We ran HSE06 on an antimony-on-tin substitution (site 3 of 3) in Sn5Te7 (P-3m1, no. 164) (Sb doping level: 5%) and found that its density of states within about 0.4 eV of the Fermi level is 0.443 states/eV per atom.